Calculated properties

ordered Cs0.5Na0.5Cl [No. 166], (0001) biaxial strain, ε = +1.5% | LDA | energy difference ΔE with respect to the unstrained lattice 1.069 meV/atom | half-trace of the in-plane stress tensor (compression negative) 0.390 GPa
NaNbO3 [Amm2], -1% uniaxial strain along [010] | PET-OMat-S (machine-learned potential) | energy difference ΔE with respect to the unstrained lattice 0.685 meV/atom | uniaxial tensile stress (negative in compression) -1.646 GPa
Na2SnWO6 [No. 148], (0001) biaxial strain, ε = -1.5% | PET-OMAD-S (machine-learned potential) | energy difference ΔE with respect to the unstrained lattice 4.591 meV/atom | half-trace of the in-plane stress tensor (compression negative) -4.275 GPa
K2WO4 [No. 12], (001) biaxial strain, ε = -0.8% | PET-OMAD-S (machine-learned potential) | energy difference ΔE with respect to the unstrained lattice 0.457 meV/atom | half-trace of the in-plane stress tensor (compression negative) -0.512 GPa
BSb, ultrathin sheet, isotropic in-plane strain of +2% | PBE | energy difference ΔE with respect to the unstrained lattice 17.54 meV/atom | average in-plane stress σ2D (+ tensile, − compressive) 2.202 N/m
WHfTe4, ultrathin sheet, isotropic in-plane strain of +1% | PBE | energy difference ΔE with respect to the unstrained lattice 2.022 meV/atom | average in-plane stress σ2D (+ tensile, − compressive) 0.773 N/m
RuCo2NiSi8 [No. 10], (001) biaxial strain, ε = +1% | GFN1-xTB (tight binding) | energy difference ΔE with respect to the unstrained lattice 1.192 meV/atom | half-trace of the in-plane stress tensor (compression negative) 1.466 GPa
LiPdGaF6 [P-31c], +2% biaxial strain in the (0001) plane, other dimensions held | PET-OMat-S (machine-learned potential) | energy difference ΔE with respect to the unstrained lattice 4.803 meV/atom | half-trace of the in-plane stress tensor (compression negative) 3.071 GPa
tetradymite-type Sb2SeTe2, (0001) biaxial strain, ε = -1.6% | PBE+D3(BJ) | energy difference ΔE with respect to the unstrained lattice 3.893 meV/atom | half-trace of the in-plane stress tensor (compression negative) -1.333 GPa
LuInGa2O6 [No. 146], (0001) biaxial strain, ε∥ = +1.6%, ε⊥ = 0 | PET-MAD-S 1.6 (machine-learned potential) | energy difference ΔE with respect to the unstrained lattice 8.427 meV/atom | half-trace of the in-plane stress tensor (compression negative) 7.198 GPa
Y2Ni12As7 [No. 174], (0001) biaxial strain, ε = -1% | PET-OMat-S (machine-learned potential) | energy difference ΔE with respect to the unstrained lattice 2.056 meV/atom | half-trace of the in-plane stress tensor (compression negative) -2.423 GPa
Ta2WMo2 [No. 12], (001) biaxial strain, ε = +1.5% | PET-MAD-S 1.6 (machine-learned potential) | energy difference ΔE with respect to the unstrained lattice 6.786 meV/atom | half-trace of the in-plane stress tensor (compression negative) 4.386 GPa
beta-Si3N4 [No. 176], +1.2% uniaxial deformation along [1-100] | CHGNet 0.3.0 (machine-learned potential) | energy difference ΔE with respect to the unstrained lattice 1.148 meV/atom | uniaxial tensile stress (negative in compression) 2.939 GPa
ordered In0.5Al0.5P [No. 115], +1% uniaxial deformation along [001] | PBE | energy difference ΔE with respect to the unstrained lattice 0.501 meV/atom | uniaxial tensile stress (negative in compression) 0.677 GPa
MgY2Ge2 [No. 127], (100) biaxial strain, ε = +1.5% | SevenNet-0 (machine-learned potential) | energy difference ΔE with respect to the unstrained lattice 2.929 meV/atom | half-trace of the in-plane stress tensor (compression negative) 1.369 GPa
TiWSi4 [Amm2], +2% uniaxial strain along [100] | PET-MAD-S 1.6 (machine-learned potential) | energy difference ΔE with respect to the unstrained lattice 2.188 meV/atom | uniaxial tensile stress (negative in compression) 2.232 GPa
h-BN, -1.5% uniaxial deformation along [1-100] | rVV10 | energy difference ΔE with respect to the unstrained lattice 5.400 meV/atom | uniaxial tensile stress (negative in compression) -12.60 GPa
wolframite-type ScTaO4, (001) biaxial strain, ε∥ = -4.5%, ε⊥ = 0 | PET-MAD-S 1.6+D3(BJ) (machine-learned potential) | energy difference ΔE with respect to the unstrained lattice 65.59 meV/atom | half-trace of the in-plane stress tensor (compression negative) -21.94 GPa
ordered Mg0.2Zn0.8O [No. 160], (0001) biaxial strain, ε = -2.25% | LDA | energy difference ΔE with respect to the unstrained lattice 9.443 meV/atom | half-trace of the in-plane stress tensor (compression negative) -5.849 GPa
SiO2 [No. 70], (001) biaxial strain, ε = +0.5% | non-SCC DFTB (tight binding) | energy difference ΔE with respect to the unstrained lattice 0.276 meV/atom | half-trace of the in-plane stress tensor (compression negative) 0.677 GPa
Hf2ZrNbO8 [P-4m2], -1.2% biaxial strain in the (001) plane | PBEsol | energy difference ΔE with respect to the unstrained lattice 6.294 meV/atom | half-trace of the in-plane stress tensor (compression negative) -7.571 GPa
MgZnSSe [No. 25], +2% strain along [001], no Poisson relaxation | PET-OMat-S (machine-learned potential) | energy difference ΔE with respect to the unstrained lattice 2.208 meV/atom | uniaxial tensile stress (negative in compression) 1.490 GPa
SnSi2O6 [No. 15], (100) biaxial strain, ε = -1% | SevenNet-0 (machine-learned potential) | energy difference ΔE with respect to the unstrained lattice 1.635 meV/atom | half-trace of the in-plane stress tensor (compression negative) -2.077 GPa
TaNb2VO10 [No. 6], +1.2% uniaxial deformation along [010] | PBE | energy difference ΔE with respect to the unstrained lattice 1.174 meV/atom | uniaxial tensile stress (negative in compression) 2.439 GPa
ordered Hf0.25Ti0.75O2 [No. 12], (001) biaxial strain, ε = +2.4% | PBE | energy difference ΔE with respect to the unstrained lattice 12.16 meV/atom | half-trace of the in-plane stress tensor (compression negative) 7.455 GPa
ZrS2, ultrathin sheet, isotropic in-plane strain of +2% | GFN1-xTB (tight binding) | energy difference ΔE with respect to the unstrained lattice 6.505 meV/atom | average in-plane stress σ2D (+ tensile, − compressive) 1.212 N/m
ordered Zr0.25Ti0.75Si [No. 47], +1% uniaxial deformation along [100] | SevenNet-l3i5 (machine-learned potential) | energy difference ΔE with respect to the unstrained lattice 0.105 meV/atom | uniaxial tensile stress (negative in compression) 0.202 GPa
LuTiO3Cl [No. 12], (010) biaxial strain, ε∥ = +1.6%, ε⊥ = 0 | PBE (remark: doubtful) | energy difference ΔE with respect to the unstrained lattice 4.136 meV/atom
InGaAsSb [No. 8], (010) biaxial strain, ε∥ = +3%, ε⊥ = 0 | PBE | energy difference ΔE with respect to the unstrained lattice 17.18 meV/atom | half-trace of the in-plane stress tensor (compression negative) 2.932 GPa
Cd2SeTe [P3m1], +1.6% biaxial strain in the (0001) plane | bond-order (force field) | energy difference ΔE with respect to the unstrained lattice 4.155 meV/atom | half-trace of the in-plane stress tensor (compression negative) 1.309 GPa
BaSrHfSnO6 [No. 47], -1.6% uniaxial deformation along [010] | PBE | energy difference ΔE with respect to the unstrained lattice 2.650 meV/atom | uniaxial tensile stress (negative in compression) -3.696 GPa
B2 AuMg [Pm-3m], +3.6% uniaxial strain along [001] | revPBE (remark: doubtful) | energy difference ΔE with respect to the unstrained lattice 3.625 meV/atom